When the etch step *IrBr2 + *Br → IrBr3(g) (the Ir is an adatom, and takes Br from the terrace) on Ir(111) with 3.9×10¹⁴ Br/cm² on its terrace (1.02 nm² surface cell) is calculated with r2SCAN+rVV10 (remark: the saddle may be that of another motion), the Ir-Br distance at the transition state (a bond that the reaction forms) is 3.70 Å, the Ir-Br distance at the transition state (a bond that the reaction breaks, shorter of two) is 3.26 Å, the Ir-Br distance at the transition state (a bond that the reaction breaks, longer of two) is 3.39 Å and the lower bound on the transition state's imaginary frequency is 36 cm-1.